Simulation summary

Crystal	System	Theory	Remark	VBM depth below vacuum [eV]
ordered W$_{0.5}$Mo$_{0.5}$Se$_{0.5}$STe$_{0.5}$	2D sheet, uniaxial strain of +1.6% parallel to the shortest primitive vector, no Poisson relaxation	PBEsol	doubtful	5.89
ordered W$_{0.5}$Mo$_{0.5}$O$_{2}$	2D sheet	HSE06@PBE	-	6.85
Sb$_{2}$Te$_{3}$ (antimony telluride)	2D sheet	PBEsol	-	4.95
ZnSnBr$_{6}$	2D sheet, in-plane ε$_{xx}$ = ε$_{yy}$ = +1%	HSE06	-	8.01
ZrS$_{2}$ (zirconium disulfide)	2D sheet	HSE06@PBE	-	7.02
Hf2Se3S3	sheet	r2SCAN	doubtful	6.02
MgCdCl4	sheet	PBE	-	7.90
HfSSe	sheet, -1% biaxial strain in its plane	PBEsol	-	5.58
ordered PbS$_{0.25}$Se$_{0.25}$Te$_{0.5}$	2D sheet	r2SCAN	doubtful	4.60
Cd2SnBr6	sheet, on the lattice of Mg2SnBr6	PBE+D3(BJ)	-	6.53
Sn$_{3}$S$_{5}$Se	2D sheet	optB86b-vdW	doubtful	6.46
SnSe	sheet	LDA	doubtful	5.83
BiSbSeTe$_{2}$	2D sheet	LDA	doubtful	5.69
GeSb$_{2}$S$_{4}$	2D sheet	MS2	doubtful	6.06
ZrSnS$_{2}$Se$_{2}$	2D sheet	r2SCAN	-	6.55
Mo2S3Se	sheet, +2.4% biaxial strain in its plane	MS2	doubtful	6.01
ordered In$_{0.5}$Ga$_{0.5}$S	2D sheet	r2SCAN	doubtful	6.86
InGaSSe	sheet, -0.5% biaxial strain in its plane	PBE	doubtful	5.96
AlIn$_{4}$GaTe$_{3}$Se$_{3}$	2D sheet, in-plane ε$_{xx}$ = ε$_{yy}$ = +1.5%	rSCAN	doubtful	5.69
HgI2	sheet	HSE06	-	6.82
Bi$_{2}$Se$_{2}$Te	2D sheet	LDA	-	6.06
InGe$_{2}$SbS$_{5}$	2D sheet, in-plane ε$_{xx}$ = ε$_{yy}$ = +1.2%	LDA	doubtful	5.86
CdTiCl$_{6}$	2D sheet	RPBE	-	7.86
WSSe	2D sheet, in-plane ε$_{xx}$ = ε$_{yy}$ = +2%	r2SCAN	doubtful	5.84
HfO$_{2}$ (hafnium oxide)	2D sheet	PBE	-	7.87
GeSe	sheet, +3% uniaxial strain along a shortest lattice vector, other dimensions held	LDA	-	4.73
HgGeCl$_{6}$	2D sheet	PBE+SOC	-	7.24
PtS$_{2}$ (platinum disulfide)	2D sheet	PBE	-	6.36
PbS (lead sulfide)	2D sheet	PBEsol	-	4.46
MoSTe	2D sheet	PBE	doubtful	4.41
PbSe	sheet, +2% biaxial strain in its plane	PW91	-	4.74
SiP (silicon phosphide)	2D sheet	r2SCAN	-	6.03